Within PBE with spin-orbit coupling, by independent particles and with the shift to HSE06's gap, at long wavelengths, CsLiPtSe3 [P21/m] (gap: HSE06, wavelength: 589, thickness: 500) is found to have a long-wavelength refractive index (IPA + SOC) of 2.99 and an independent-particle birefringence in the long-wavelength limit including SOC of 0.576.
La2Mg2Pd9Al6 [R-3m] was studied in PBE, where its E_form equals -0.81 eV/atom.
Within r2SCAN, UFeSi2 [Pbcm] is found to have a density of 9.01 g/cm³, a cohesive energy (E_coh) of 5.30 eV/atom and a DOS(EF) of 0.13 per eV per atom.
Ni2Fe2O5 [C2/m] was studied in r²SCAN+U, where its total magnetic moment per atom equals 0.00 Bohr magnetons per atom.
BaCuAs [P63/mmc] was studied in PBEsol, where its total magnetic moment per atom equals 0.00 Bohr magnetons per atom.
Within PBE, Hf2Co [I4/mcm] is found to have a V/N of 18.1 Å³ per atom.
Within r²SCAN+rVV10, Sr2CdBeTe4 [I-42m] is found to have a V/N of 29.1 Å³ per atom.
Li2CdSi [Pmma] was studied in r2SCAN, where its V/N equals 16.0 Å³ per atom.
TlCl (thallium chloride) [P63/mmc] was studied in r²SCAN+rVV10, where its E_form equals -1.08 eV/atom. When TlCl (Pm-3m) is measured, the formation enthalpy is -204.1 kJ/mol (298 K).
BaTi2SnO6 [P4mm] was studied in r2SCAN, where its E_form equals -2.93 eV/atom.
Within r2SCAN, VFe2Os [F-43m] is found to have a total magnetic moment per atom of 1.27 Bohr magnetons per atom.
Within r2SCAN, NaMo3S3 [P63/m] is found to have a total magnetic moment per atom of 0.00 Bohr magnetons per atom.
K6LaSb3 [Cmc21] was studied in HSE06, where its calculated minimum direct energy gap equals 1.68 eV.
Within r2SCAN, KLaHf2S6 [P-31m] is found to have an E_form of -1.92 eV/atom.
ZrI2 [C2/m] was studied in r²SCAN+D3, where its calculated electronic band gap equals 0.42 eV. As measured, ZrI2 (α (β-MoTe2 type), P21/m) has a band gap of 0.1 eV (approximate, electrical).
Cs2KAg3P2 [R-3m] was studied in r²SCAN+rVV10, where its E_form equals -0.35 eV/atom.
Within PBE0, KIF4 (potassium tetrafluoroiodate) [P4/mmm] is found to have a total magnetic moment per atom of 0.00 Bohr magnetons per atom.
Li5Ga2 [C2/m] was studied in r2SCAN, where its E_form equals -0.28 eV/atom.
Within r²SCAN+U, Sr3Cr4O7 [I4/mmm] is found to have a density of 4.95 g/cm³, an energy above the convex hull of competing phases of 258 meV per atom and a DOS(EF) of 0.33 per eV per atom.
Within r2SCAN, CuAlSnS4 [Cmcm] is found to have an E_form of -0.65 eV/atom.
BaAuPb [P-6m2] was studied in r2SCAN, where its shear elastic modulus equals 20 GPa and its modulus of elasticity equals 51 GPa.
Within r2SCAN, Al3BO6 [P-1] is found to have an E_form of -3.02 eV/atom.
Within HSE06, TlLaF6 [P21/m] is found to have a calculated minimum direct energy gap of 5.00 eV.
Within r2SCAN, MnNi2Be [Fm-3m] is found to have a V/N of 10.6 Å³ per atom.
Within r2SCAN, RbPt2S3 [P-3m1] is found to have a calculated minimum direct energy gap of 1.57 eV.
LuReOsSi2 [I-4m2] was studied in r2SCAN, where its E_form equals -0.56 eV/atom.
K2AgSb [Cmcm] was studied in HSEsol, where its total magnetic moment per atom equals 0.00 Bohr magnetons per atom.
Nb3SBr7 [P3m1] was studied in HSE06, where its calculated electronic band gap equals 1.60 eV.
ScAgSn [P-62m] was studied in r2SCAN, where its bulk modulus B equals 87 GPa.
CuAu-ordered In0.5Al0.5As [P-4m2] was studied in HSE06, where its total magnetic moment per atom equals 0.00 Bohr magnetons per atom.
Na2CdO2 [Pbcn] was studied in HSE06, where its V/N equals 14.7 Å³ per atom.
CaAu4Cd2 [I4/mmm] was studied in r2SCAN, where its bulk modulus B equals 95 GPa.